DFT results

Q: What does RPBE give for the bcc W(001) / 8.3 Cl atoms per nm² / bcc W(001) junction (listed from the bottom up, close-packed rows parallel) (remark: the same calculation in r2SCAN missed its lab check; an idealized interface; the parted faces rebuild)?
A: The work of separation (at the weakest cut) is 0.72 J/m².

Q: What does HSE06 (partly with r2SCAN force constants) + T-matrix and Boltzmann transport give for F on a lattice site in cubic diamond (C) (charge state +1, free-carrier scattering neglected, defect concentration 1 × 10²⁰ cm⁻³) (remark: the same calculation in r2SCAN missed its lab check on dopants that give free carriers; from a small supercell, whose images affect the defect strongly)?
A: The lattice thermal conductivity at 300 K (with only the defect's mass change) is 1830 W/(m K) and the lattice thermal conductivity at 300 K (with only the defect's force-constant change) is 695 W/(m K).

Q: What does transition-state theory on RPBE//r2SCAN+rVV10 give for the reaction GeCl2(g) → GeCl2* (addition to dangling bonds; the Ge atom bridges the two sites) at the two atoms of the upper terrace's last dimer (bare Si and bare Si) on Si(001)-(2×1):H surface with SB steps of the rebonded type, bare only at the reaction site (4.73 nm² slab cell) (remark: r2SCAN+rVV10 missed its lab check on barriers; a lower path may exist)?
A: The log10 of the rate constant of crossing the barrier in s⁻¹ (from the adsorbed state, 400 °C) is 11.7, the log10 of the rate constant of crossing the barrier in s⁻¹ (from the adsorbed state, 600 °C) is 11.9, the log10 of the rate constant of crossing the barrier in s⁻¹ (from the adsorbed state, 800 °C) is 12.0 and the log10 of the rate constant of crossing the barrier in s⁻¹ (from the adsorbed state, 1000 °C) is 12.1.

Q: What does r2SCAN-D4//ωB97X-D3(BJ) give for the gas-phase dissociative ionization e⁻ + ZnEt2(NMe3) → ZnEt(NMe3) + C2H5⁺ + 2 e⁻ (remark: not checked against measurements)?
A: The thermochemical threshold energy at 0 K is 10.91 eV.

Q: What does r2SCAN give for Ga2O3 in C2/m (β-gallia-type structure, axes b < c < a, β = 104°, in shear on (100) along [011], other stresses relaxed)?
A: The strain normal to the plane (at 1.4% shear strain) is 0.1 %, the strain normal to the plane (at 3.5% shear strain) is 0.3 %, the strain normal to the plane (at 7% shear strain) is 0.8 %, the strain normal to the plane (at 10.5% shear strain) is 1.4 %, the strain normal to the plane (at 14% shear strain) is 2.3 % and the strain normal to the plane (at 17.5% shear strain) is 3.4 %.

Q: What does RPBE//r2SCAN+rVV10 give for the reaction AsH3(g) → AsH2* + H* (dissociative adsorption) at the two atoms of one dimer (bare Si and bare Si) on clean Si0.5Ge0.5(001)-2×1 (2.46 nm² cell) (remark: r2SCAN+rVV10 missed its lab check on barriers; one random arrangement of the alloy)?
A: The activation barrier (from the adsorbed state) is 0.66 eV, the transition-state energy (relative to the separated reactants) is 0.20 eV and the reverse barrier is 1.97 eV.

Task: estimate the optB88-vdW//rev-vdW-DF2 result for CH3CH2CH2CH3 adsorbed on Ru(10-15) (remark: the same calculation in rev-vdW-DF2 missed its lab check on binding energies).
Answer: harmonic free energy of adsorption at 10 Pa (200 °C) 0.34 eV, harmonic free energy of adsorption at 10 Pa (300 °C) 0.58 eV and harmonic free energy of adsorption at 10 Pa (400 °C) 0.82 eV

Q: What does harmonic transition-state theory on rev-vdW-DF2 give for the dissociation of adsorbed MoBr4 into adsorbed MoBr3 and Br on I-precovered Mo(110) (5.3 I atoms per nm²) (simulation cell of 1.12 nm² in the surface plane) (remark: this method missed its lab check on clean surfaces' barriers; the layer rearranges into a higher form than its reference, and a lower one may exist; the barrier may be too high, as the path starts above the reactants' lowest state; the barrier may be too low, as DFT didn't follow the whole path)?
A: The log10 of the forward rate constant in s⁻¹ (200 °C) is -0.8, the log10 of the forward rate constant in s⁻¹ (300 °C) is 1.5, the log10 of the forward rate constant in s⁻¹ (400 °C) is 3.2 and the log10 of the backward rate constant in s⁻¹ (300 °C, per site at unit coverages) is -5.3.

Task: estimate the LDA on r2SCAN+rVV10 geometries result for a slab model of the monoclinic Hf0.5Zr0.5O2 (100) surface (P21/c, free-standing, 6 cation layers) (Hf and Zr occupying alternate planes, -1.5% equibiaxial strain, adsorbate-free) (remark: not checked against measurements).
Answer: surface energy (mean of both faces, relative to the equally strained crystal) 1.98 J/m², energy relative to the bulk monoclinic (P21/c) phase without strain 546.5 meV per cation, energy of the equally strained crystal that it was cut from relative to the bulk monoclinic (P21/c) phase without strain -0.4 meV per cation and magnitude of the difference between its faces' vacuum levels 0.00 eV

Q: What does r2SCAN with HSE06 band edges + a hydrogenic model with r2SCAN's band mass give for Y on Sr's site in cubic SrTiO3 in Pm-3m (remark: the host's gap is unsure; this method missed its lab check)?
A: The transition level above valence band (+1/0) is 3.33 eV and the transition level below conduction band (+1/0) is 0.00 eV.

Task: estimate the PBE0-D3(BJ)//ωB97X-D3(BJ) result for the gas-phase dissociation SnEtCl → SnCl + C2H5 (remark: not checked against measurements).
Answer: bond dissociation energy at 0 K 2.09 eV

Task: estimate the B3LYP-D4/C-PCM result for the intermediate in the aqueous cleavage of the Si-O bond of SiF2-O in the ring SiF2O(SiH2O)2 (a cluster model of strained SiO2) by HF (3 further explicit waters, etchant at 1 mol/L, associative path; at this point: adduct).
Answer: Si-O distance (bond to the leaving group) 1.684 Å